First-principles data

Q: What does LAK on r2SCAN geometries give for a Zn atom (bonded to 5 O; 2.54 Å from the defect) at interstitial H (charge +1; as a hydroxyl; nearest metals Ga at 2.5 Å, Ga at 2.5 Å, Zn at 2.5 Å, Zn at 2.5 Å and Ga at 2.6 Å) in a-Ga-Zn-O (cation ratio Ga:Zn = 5:1) (remark: such values missed their lab check; a learned potential made the glass; includes a lasting rearrangement of the glass)?
A: The ⁶⁷Zn quadrupole coupling C_Q (eQV_zz/h) is 19.3 MHz.

Task: estimate the LAK on r2SCAN geometries result for a Zn atom (bonded to 5 O; 3.00 Å from the defect) at interstitial H (charge -1; as H on metal; nearest metals Zn at 1.7 Å, In at 2.0 Å, In at 2.6 Å, Zn at 3.0 Å and Ga at 3.1 Å) in a-In–Ga–Zn–O with cation ratio In:Ga:Zn = 1:2:1 (remark: such values missed their lab check; a learned potential made the glass; usually not the lowest form at this charge).
Answer: ⁶⁷Zn quadrupole coupling C_Q (eQV_zz/h) -18.2 MHz

Q: What does r²SCAN give for a Zn atom (bonded to 4 O; 3.33 Å from the defect) at an O vacancy (charge 0; the missing O was bonded to 3 In; nearest metals In at 1.5 Å, In at 2.1 Å, In at 2.5 Å, Zn at 2.8 Å and Zn at 3.3 Å) in a-In–Ga–Zn–O with cation ratio In:Ga:Zn = 4:2:3 (remark: such values missed their lab check; a learned potential made the glass)?
A: The ⁶⁷Zn quadrupole coupling C_Q (eQV_zz/h) is 26.7 MHz and the EFG asymmetry parameter η is 0.60.

Task: estimate the HSE06 on r2SCAN geometries result for a Zn atom (bonded to 5 O; to 4 O without the defect; 3.88 Å from the defect) at interstitial H (charge -1; as H on metal; nearest metals Zn at 1.6 Å, Zn at 1.9 Å, Zn at 2.6 Å, Zn at 2.8 Å and Zn at 2.9 Å) in a-In–Ga–Zn–O with cation ratio In:Ga:Zn = 1:1:4 (remark: such values missed their lab check; a learned potential made the glass; usually not the lowest form at this charge; includes a lasting rearrangement of the glass).
Answer: ⁶⁷Zn quadrupole coupling C_Q (eQV_zz/h) -13.8 MHz